1. HfMoPt4Si6 (Pm, no. 6), silicon-site germanium (Ge_Si) (next to 2 Hf, 2 Mo and 2 Pt), site fraction 1/12: r2SCAN substitution energy 0.44 eV
2. PbSbO2I (Cmcm, no. 63), (100) facet, 5.7 Å thin film: LDA (remark: doubtful: it includes the strain energy of another functional's geometry) surface energy 0.57 J/m²
3. Hf2TiGa2 (P4/mbm, no. 127), (100) facet, 10.4 Å thin film: r2SCAN+D3(BJ)-ATM net magnetic moment 0.47 μB per atom
4. TiMo2Mn (F-43m, no. 216), manganese-site vanadium, site fraction 1/8: r2SCAN substitution energy -0.37 eV
5. Cr3Fe (R-3m, no. 166): PBEsol lattice constant a 7.967 Å, lattice constant c 2.399 Å, density 8.002 g/cm³, mean distance to the nearest neighbour 2.399 Å, shortest distance between two atoms 2.399 Å
6. CsTlSe2 (I4/mcm, no. 140): HSE06 shear modulus (Hill average) 9.27 GPa, Young's modulus (Hill average) 23.59 GPa, elastic constant C11 28.97 GPa, elastic constant C12 8.24 GPa, elastic constant C13 5.75 GPa, elastic constant C33 65.55 GPa
7. Zn2AlGa3Se4S4 (P222, no. 16): MS1 energy of mixing from ZnGa2Se2S2 and ZnAl2Se2S2 in the P-42m structure -11.24 meV/atom
8. Ca4Ir2Rh2AlGa (C2): PBEsol volume 20.0 Å³ per atom
9. KNaPH (P3m1, no. 156): PBEsol shear modulus (Hill average) 9.55 GPa, Young's modulus (Hill average) 24.45 GPa, elastic constant C11 46.59 GPa, elastic constant C12 19.15 GPa, elastic constant C13 4.10 GPa, elastic constant C33 29.03 GPa
10. Ga3PAs2 (P3m1), neutral As vacancy (site 1 of 4), 36-atom cell: MS1 (remark: doubtful: the moment doesn't fit the electron count, so bands are partly filled on this k-mesh) net spin moment of the cell 0.875 μB, largest spin moment on one atom 0.100 μB
11. Ca5MgS6 (C2/m, no. 12), (010) facet, 11.8 Å thin film: LDA (remark: doubtful: it includes the strain energy of another functional's geometry) surface energy 1.06 J/m²
12. RbNaMgO2 (C2/c, no. 15), (001) facet, 9.3 Å thin film: r2SCAN+D3(BJ) surface energy 0.99 J/m²
13. ScGaAl, (001)-oriented film, around 8 Å in thickness, indices relative to the ordered structure's axes, outermost Ga exchanged for Ge: LDA (remark: doubtful) density of states within about 0.2 eV of the Fermi level 0.681 states/eV per atom
14. h-GaTe, gallium-site bismuth (Bi_Ga), site fraction 1/16: MACE-MPA-0 (machine-learned potential) (remark: doubtful: it includes the strain energy of another functional's geometry) substitution energy 1.46 eV
15. La2Ir3AgGa4 (P-4m2, no. 115), neutral native iridium interstitial (Ir_i), simulation box of 30 atoms: SCAN+rVV10 density of states within about 0.4 eV of the Fermi level 0.543 states/eV per atom
16. Li2HgSiSe4 (I-42m, no. 121), (100) facet, 8.6 Å thin film: LDA electron affinity 4.38 eV